Calculated properties

Formula  Symmetry  Case  Functional  Remark  Result
Sb4SSeTe4  No. 8  -  r2SCAN+D3(BJ)  -  volume 30 Å3/atom
HfSTe  No. 156  2D slab, layer number N = 1  rVV10  -  cleaving energy 0.4 J m⁻²
MgCd2Zn3Te6  No. 25  -  DSH  -  calculated largest spacing between adjacent energy levels near the Fermi level 2.471 eV; calculated energy gap between occupied and unoccupied states 2.471 eV
Mo2SSe2Te  No. 160  neutral Mo-on-Te antisite defect (MoTe), 24 atoms per supercell, pure elements as reference  MACE-MPA-0 (machine-learned potential)  doubtful: it includes the strain energy of another functional's geometry  ΔEf 2.7 eV
TaNb2Mo3  No. 38  (0 1 0) surface, slab thickness = 8.0 Å  hybrid DFT (HSE06)  -  density of states within about 0.2 eV of the Fermi energy 0.722 states/eV per atom
ZrPdAg  No. 194  neutral Pd-on-Zr antisite defect (PdZr), 36 atoms per supercell, pure elements as reference  DFT (PBEsol)  doubtful: the cell's symmetry or starting geometry may have kept it from a lower structure  ΔEf 1.2 eV
TiTaW2  No. 216  (1 1 0) surface, slab thickness = 11.2 Å  r2SCAN+SOC  -  density of states within about 0.2 eV of the Fermi energy 1.139 states/eV per atom
BaAu2SiSe4  No. 23  -  DFT (PBEsol)  -  bulk elastic modulus 33 GPa
TlCrOsO6  No. 149  (11-20) surface, slab thickness = 7.6 Å  DFT (PBEsol)  -  net spin moment 0.1 Bohr magnetons per atom
Sb4TeSe3Br4  P3m1  -  optB86b-vdW  -  conduction-band effective mass 0.31 m_e
Ni2Si  No. 225  (1 1 1) surface, slab thickness = 12.1 Å  hybrid DFT (HSE06)  -  density of states within about 0.2 eV of the Fermi energy 0.241 states/eV per atom
Tl4ZrTe4  C2/m  I substituting for Te (next to 4 Tl and 2 Zr), 1 in 12  DFT (r2SCAN)  -  calculated largest spacing between adjacent energy levels near the Fermi level 0.819 eV; calculated energy gap between occupied and unoccupied states 0.000 eV
Ti4InSnC2  P-6m2  -  DFT (LDA)  -  density of states within about 0.2 eV of the Fermi energy 0.387 states/eV per atom
Nb6CP2  C2/m  neutral Nb vacancy (3-fold site), 27-atom cell  DFT (r2SCAN)  -  mean radial shift ⟨Δr⟩ of the defect's first neighbours (negative if inward) -0.103 Å; maximum host-atom displacement 0.143 Å
SrAg2Te2  I4/mmm  neutral Ag vacancy, 25-atom cell  hybrid DFT (HSE06)  -  calculated largest spacing between adjacent energy levels near the Fermi level 1.385 eV; calculated energy gap between occupied and unoccupied states 0.000 eV
RbLiTe  No. 129  -  DFT (PBEsol)  -  volume 31 Å3/atom
ScInGaN3  No. 9  neutral In vacancy defect (VIn), 36 atoms per supercell, pure elements as reference  DFT (r2SCAN)  -  ΔEf 6.2 eV
ordered Sn0.0625Ge0.6875Si0.25  No. 1  neutral Ge vacancy defect (VGe) (site 4 of 11), 32 atoms per supercell, pure elements as reference  DFT (PBEsol)  -  ΔEf 2.4 eV
MoCo3Si5  No. 156  (11-20) surface, slab thickness = 5.7 Å  r2SCAN+rVV10  -  γ_surf 2.4 J m⁻²
MAX-phase Ti2GaN  -  Nb dopant on a Ti site (NbTi), sublattice concentration 1/16  hybrid DFT (HSE06)  -  density of states within about 0.4 eV of the Fermi energy 0.310 states/eV per atom
CsRbAg6Se4  No. 8  -  hybrid DFT (HSE06)  -  volume 26 Å3/atom
Sr2ZnO3  No. 62  Hg dopant on a Zn site (HgZn), sublattice concentration 1/8  hybrid DFT (HSE06)  -  calculated largest spacing between adjacent energy levels near the Fermi level 3.713 eV; calculated energy gap between occupied and unoccupied states 3.713 eV
CoTi2S4  No. 12  (0 0 1) surface, slab thickness = 15.3 Å  DFT (PBEsol)  -  density of states within about 0.2 eV of the Fermi energy 0.549 states/eV per atom
Ru2Ni6SiGe3  Pm  -  DFT (r2SCAN)  -  mean bond length at the Ge site for 9-fold coordination 2.436 Å; mean bond length at the Si site for 9-fold coordination 2.394 Å
CoAlCl6  -  Ge dopant on a Co site (GeCo) in a sheet, sublattice concentration 1/4  DFT (LDA)  doubtful: it includes the strain energy of another functional's geometry  substitutional energy 2.7 eV
IrPt3Sb8  No. 148  neutral Pt vacancy defect (VPt), 24 atoms per supercell, pure elements as reference  rMS-RPBEl  doubtful: it includes the strain energy of another functional's geometry  ΔEf 3.4 eV
CrSnO2  No. 194  neutral Sn vacancy defect (VSn), 32 atoms per supercell, pure elements as reference  DFT (LDA)  doubtful: it includes the strain energy of another functional's geometry  ΔEf 0.9 eV
Pb2SnS3  No. 71  (1 0 0) surface, slab thickness = 4.1 Å  TPSS  -  E_vac − E_CBM 3.0 eV
MgZn7O8  Cm  neutral O vacancy (site 8 of 8), 32-atom cell, from the pure elements  DFT (PBEsol)  -  ΔEf 3.9 eV
La2Au2Cu3Pt  No. 8  -  DFT (PBEsol)  -  density of states within about 0.4 eV of the Fermi energy 0.454 states/eV per atom; formation energy referenced to the Cmcm phases of LaAuCu2 and LaAuPt2 -52.40 meV per atom
La2AlGaO6  P21/c  -  DFT (PBEsol)  doubtful  harmonic average of the effective mass of holes over crystal directions 1.511 m_e
CsK3V4N8  P-4m2  -  hybrid DFT (HSE06)  -  density ρ 3.410 g/cm3; average nearest-neighbour interatomic distance 2.173 Å; cell parameter a 5.799 Å; c lattice constant 8.198 Å; mean bond length at the Cs site for 20-fold coordination 3.471 Å; mean bond length at the K site for 20-fold coordination 3.456 Å